1. SnO2:Nb (P42/mnm, 2.08% of Sn sites, [Nb] = 5.7×10²⁰ cm⁻³), periodic array of neutral dopants, at the undoped r2SCAN lattice, no spin-orbit coupling: TASK on r2SCAN geometries (remark: not checked against measurements; dopant states pin the Fermi level, so the carrier count is an estimate) conduction-band velocity normalised to the undoped value, after correction for supercell folding, at the energy to which one electron per dopant would fill the band 0.98, retained spectral weight (unfolded conduction band, at the level for 1 electron/dopant) 94 %, contribution of niobium orbitals to the conduction band at the hypothetical Fermi surface for one electron per dopant 2.1 %, CB weight on replaced host atom (undoped, at EF for n = N_dopant) 1.2 %
2. the (-121) twin boundary in monoclinic HfO2: r²SCAN (remark: from thin grains and few k-points, so it can be tenths of an eV off; the two grains' band edges are offset, which narrows the gap) highest occupied level relative to the bulk VBM -0.03 eV, lowest unoccupied state energy referenced to the bulk conduction-band minimum -0.27 eV
3. dried a-SiO2 with strained, exposed Si atoms and 1.4 free OH groups per nm², C atom (bonded to 2 C and S) of intact adsorbed PhSH, coverage 0.69 per nm²: r2SCAN on r2SCAN+rVV10 geometries (remark: one small patch, and a learned potential made the glass; the surface is metastable, as it has a lower form) atoms-in-molecules (AIM) charge on C in the ground state -0.23 e, Bader charge on C in the core-hole state, including the charge of the hole -1.23 e, Bader electrons gained by the adsorbate upon core-hole creation (overestimates the charge transfer) 0.12
4. reconstructed, F-bearing fluorinated monoclinic ZrO2(-111) surface with 0.8 HF adsorbed per nm², removal of one surface atom as ZrF4(g), 1.33 nm² cell: HSE06//r2SCAN+rVV10 (remark: not checked against measurements; a rebuilt layer, which a real surface needn't reach; an upper bound) energy required for removal at the least strongly held site found, any ligands being taken from the surface 1.47 eV
5. capacitor at V = 0 (film: wurtzite Al0.67Sc0.33N (0001), both electrodes: TiN (111) with Ti termination), 8 cation planes thick, ordered alloy with zigzag chains of the rarer cation, rock-salt TiN strained to fit the film, abrupt single-domain model, with 2/3 N added for each outermost cation at its top interface, at the bottom electrode: r2SCAN+rVV10 (remark: this method missed its lab check; the electrode is strained by up to 5.6%; an electrode reconstructed; includes any change in the interface's bonding) Φn(P away from electrode) − Φn(P toward electrode) -1.08 eV, change in electron barrier height on polarisation reversal (away from the electrode minus towards it, rescaled to a thick film) -1.04 eV, effective interfacial screening length -0.043 Å
6. the gas-phase dissociative electron attachment e⁻ + WF3Cl3 → WF3Cl2 + Cl⁻: PBE0-D3(BJ)//ωB97X-D3(BJ) (remark: not checked against measurements) thermochemical onset at 0 K -0.84 eV
7. gaseous SiH(OEt)2, name: diethoxohydridosilicon: ωB97X-D3(BJ) vibrational zero-point energy 4.099 eV
8. HfZrO4 in Cmmm, In on Zr's site, in the growth that favours it most, with chemical potentials relative to the elements of -2.98 eV for In and -9.04 eV for Zr: r2SCAN with HSE06 band edges (remark: the host itself is unstable; the chemical potentials are unsure; not checked against measurements) ΔEf(q = +1) with the Fermi energy at the VBM 2.19 eV, ΔEf(q = -1) with the Fermi energy at the VBM 2.46 eV, formation energy ΔEf with the Fermi level at the center of the bandgap -0.19 eV
9. addition of NH3 to [Hg(NH3)4]²⁺ to form [Hg(NH3)5]²⁺ in aqueous solution: r2SCAN-D4/SMD//B3LYP-D4 with no outer waters (remark: the same calculation in ωB97M-V/SMD missed its lab check; the method's mean absolute error on like measurements is 8.8 log units) decadic logarithm of the complexation constant at 25 °C -0.9
10. gas-phase reaction Al(N(CH3)2)2(Me-amd) → Al(CH3NC(CH2)NCH3)(N(CH3)2) + HN(CH3)2, Me-amd: N,N'-dimethylacetamidinate: transition-state theory on ωB97M-V//PBE0-D3(BJ) with Lindemann falloff (remark: this method missed its lab check on main-group rates; the saddle lies below the separated products) log10(k/s⁻¹) at 300 °C and 100 Pa N2 -4.6
11. unimolecular decomposition of WSF3(g) to WF3(g) and S(g): PBE0-D3(BJ)//ωB97X-D3(BJ) (remark: not checked against measurements; a ground state's spin is unsure) bond dissociation energy at 0 K 4.91 eV
12. substitutional chlorine impurity (Cl_O) in an amorphous oxide of In and Ga in the atomic ratio 1:2, at an O site originally bonded to Ga at 1.83 Å, In at 2.06 Å, In at 2.15 Å: r²SCAN (remark: a learned potential made the glass; not checked against measurements; one site in one model) energy of reaction of ½Cl2 with the oxygen vacancy of charge 0 to give a filled site of charge +1 (Fermi level at the bottom of the conduction band, negative if energetically favourable) -1.38 eV, energy of reaction of ½Cl2 with the oxygen vacancy of charge +2 to give a filled site of charge +1 (Fermi level at the bottom of the conduction band, negative if energetically favourable) -1.27 eV